Simulation summary

| compound | symmetry | functional | ordinary index no at 589 nm (E ⊥ c) | refractive index n in the crystallographic c direction at λ = 589 nm |
|---|---|---|---|---|
| ZnCr2TiO6 | R3 | r2SCAN+U shifted to the HSE06 gap | 2.31 | 2.25 |